Task: estimate the HSE06 + transition-state theory with r²SCAN prefactors result for an O vacancy in amorphous In-Ga-Zn oxide (In:Ga:Zn = 1:3:2) (168-atom sample no. 5) (remark: a learned potential made the glass; not checked against measurements).
Answer: log10 of the defect's diffusivity in cm²/s (at 100 °C, Fermi level at the conduction band minimum, with trapping at charge 0) -27.1, log10 of the defect's diffusivity in cm²/s (at 200 °C, Fermi level at the conduction band minimum, with trapping at charge 0) -21.4, log10 of the defect's diffusivity in cm²/s (at 300 °C, Fermi level at the conduction band minimum, with trapping at charge 0) -17.7 and log10 of the defect's diffusivity in cm²/s (at 400 °C, Fermi level at the conduction band minimum, with trapping at charge 0) -15.1

Q: What does HSE06 (relaxed in HSE06) + transition-state theory with r²SCAN prefactors give for an O vacancy in amorphous InGaZnO4 (cooled at 3 K/ps) (168-atom sample no. 8) (remark: a learned potential made the glass; not checked against measurements; corrected for the glass's own relaxation)?
A: The log10 of the defect's diffusivity in cm²/s (charge +2, at 100 °C) is -23.5, the log10 of the defect's diffusivity in cm²/s (charge +2, at 200 °C) is -18.8, the log10 of the defect's diffusivity in cm²/s (charge +2, at 300 °C) is -15.8 and the log10 of the defect's diffusivity in cm²/s (charge +2, at 400 °C) is -13.7.